DFT results

1. reaction RhO(EtCp)* → Rh(EtCp)* + O* on Rh(111): rev-vdW-DF2 rhodium-oxygen distance in the activated complex (bond being broken) 2.44 Å, absolute value of the transition-state imaginary frequency, frozen slab 126 1/cm, net charge on the adsorbate at the saddle point (Bader partitioning) -0.36 e, ZPE correction to the forward barrier -0.03 eV